Task: estimate the DFT (PBEsol) result for the (100) surface of BaMg2AuAg (space group I4mm) (6.7 Å film).
Answer: electronic density of states near the Fermi level (within about 0.2 eV) 0.512 states/eV per atom